Computed values

crystal  symmetry  case  method  remark  result  expt.
(101) face of alpha-cristobalite SiO2 carrying 4.9 hydroxyls per square nanometre as single silanols  -  Hf atom (in Cl3H2Hf2O3; bonded to 2 O and 3 Cl) of the adsorbed product of the step Hf-O-H* + HfCl4 → Hf-O-HfCl3* + HCl (earlier: HfCl4 binds at O-H and loses Cl as HCl, then H2O replaces the grafted group's Cl with OH, releasing HCl (three times)), adsorbed at an areal density of 0.61/nm²  PBEsol ΔSCF on r2SCAN+rVV10 geometries  its lab check passed, but had no case like this; its calibration, in a metal, may not carry over; the product may have lower forms; less sure for a transition metal in a compound  Hf 4f7/2 core-electron binding energy (CEBE) from the adsorbate-free substrate's vacuum level on a scale anchored to one measured line 22.59 eV  -
TiN(111), with a full layer of O in the places of the next N, and H on one O in three, carrying the product of O-H* + RuCp2 → O-Ru(C5H5)* + CpH  -  reaction Ru(C5H5)* + H2 → RuH(C5H5)* + H* (with that H on an atom that held the fragment), lateral cell area 0.93 nm², under 10 Pa of gas  transition-state theory on r2SCAN+rVV10  not checked against measurements; the product can fall back, so it assumes a further step that takes 1 s  log₁₀ of the net reaction rate per surface site (s⁻¹) at 150 °C, side reactions ignored -16.7; log₁₀ of the net reaction rate per surface site (s⁻¹) at 250 °C, side reactions ignored -15.6; log₁₀ of the net reaction rate per surface site (s⁻¹) at 350 °C, side reactions ignored -14.8; log₁₀ of the net reaction rate per surface site (s⁻¹) at 450 °C, side reactions ignored -14.3  -
silicon  -  point defect Cu_Si, net magnetization 1 μB (q = 0), 0 μB (q = -1)  HISS  the spin is unsure; this method missed its lab check  (0/−) charge transition level above the VBM 0.69 eV; (0/−) charge transition level below the CBM 0.74 eV  Si (Fd-3m): defect level above the valence band 0.24 eV (for Cu, acceptor, atomic configuration uncertain, Hall effect or DLTS), defect level above the valence band 0.49 eV (for Cu, deep acceptor)
Ru(0001) slab with H adatoms in threefold fcc sites at full monolayer coverage  -  N atom (in NH2; bonded to 2 H, and to 2 Ru of the surface) of reacted NH (turned into NH2 (with H from the slab, on Ru)), adsorbed at an areal density of 0.99/nm²  r2SCAN ΔSCF on r2SCAN+rVV10 geometries  not checked against measurements; other products may be lower  nitrogen 1s core-electron binding energy shift (ΔCEBE) from N bonded to 3 H in gaseous NH3, after addition of the work function of the surface without adsorbate -2.41 eV; initial-state N 1s binding energy shift (vs. N bound to 3 H in gaseous NH3, work function of the adsorbate-free surface added) 2.31 eV; N 1s binding-energy shift due to final-state effects, relative to nitrogen bonded to 3 hydrogen atoms in gaseous NH3, after adding the work function of the surface without adsorbates -4.72 eV  -
elementary step CH3N* + * → CH3* + N* on Mo(321)  -  -  harmonic transition-state theory on RPBE//rev-vdW-DF2  -  lg(k_fwd/s⁻¹) at 200 °C -4.3; lg(k_fwd/s⁻¹) at 300 °C -1.3; lg(k_fwd/s⁻¹) at 400 °C 0.8; log10 of the site-normalized backward rate constant in s⁻¹ at unit coverages, 300 °C -8.0  -
alpha-aluminum oxide  -  point defect Ru_Al, net magnetization 1 μB (q = -4), 0 μB (q = -5)  r²SCAN  one charge is never the lowest (negative U); an unsure charge correction; such values missed their lab check  PL FWHM (0 K, hole capture, initial charge -5) 0.68 eV  -
clean AlAs(110) surface  -  reaction Sn (adatom) + Al (top layer) → Sn (top layer) + Al (adatom) (an adatom's exchange into the top layer), periodic surface cell, 1.36 nm²  HSE06-D3(BJ)//r2SCAN+rVV10  not checked against measurements  reaction energy (negative = exothermic) 0.61 eV  -
beta-Si3N4  P63/m  interstitial C, net spin 0 μB at charge +4 and 1 μB at charge +3  r²SCAN  an unsure charge correction; one charge would lose its carrier to a band; this method missed its lab check  (4+/3+) charge transition level above the VBM -0.52 eV; (4+/3+) charge transition level below the CBM 5.51 eV  -
HfRhSi  No. 62  r2SCAN-relaxed structure, b < a < c  r²SCAN  -  specific Sharvin conductance, (111) plane 0.458 ×10¹⁵ S/m²  -
6-monolayer-thick MoS2 film stacked AbA/BcB/AbA/BcB/AbA/BcB from bottom to top  -  stacking notation starts at the bottom, capitals mark anions  r2SCAN+rVV10  not checked against measurements  fraction of the VBM state localized on layer 6 from the bottom 3 %; energy of the conduction band bottom at K with the top-side vacuum level set to zero -4.443 eV; share of the CBM partial charge density in layer 1 from the bottom 0.00 %; share of the CBM partial charge density in layer 2 from the bottom 0.00 %; share of the CBM partial charge density in layer 3 from the bottom 50 %; share of the CBM partial charge density in layer 4 from the bottom 0.00 %  -
the gas-phase dissociative ionization e⁻ + ZrCl4(PH3) → ZrCl4⁺ + PH3 + 2 e⁻  -  -  PBE0-D3(BJ)//ωB97X-D3(BJ)  not checked against measurements  minimum energy thermochemically required for the reaction at 0 K 11.56 eV  -
4H-SiC(000-1) with single-bilayer steps and hydrogen passivation everywhere but the reaction site  -  reaction CH3* + H* → CH2* + H2(g) (elimination from an adsorbed fragment; the group's H leaves with the other site's H, and its C atom bonds to that site) at an atom of a step's edge and a top atom bonded to it (Si-CH3 and C-H), periodic surface cell, 2.62 nm²  HSE06-D3(BJ)//r2SCAN+rVV10  not checked against measurements  activation energy 4.67 eV; ΔE‡_rev (adsorbed products) 1.41 eV  -